Simulation summary

Q: What does PBEsol+DMFT give for B2Rh3Y [P6/mmm]?
A: The largest long-lived d-shell local moment in the paramagnetic state is 0.048 μB, the highest instantaneous on-site magnetic moment of the d electrons is 1.247 μB and the ratio of the quasiparticle effective mass to the band mass is 1.064.

Task: estimate the PBEsol result for C3Ti2W [Amm2].
Answer: theoretical band gap Eg 0.00 eV

Q: What does HSE06 give for PdRuSi2Y [I-4m2] (remark: doubtful: it includes the strain energy of another functional's geometry)?
A: The formation energy from the elements is -1.07 eV per atom.

Q: What does LDA+U give for MoO6TiV2 [R3] (remark: doubtful)?
A: The net spin moment is 0.20 μB per atom.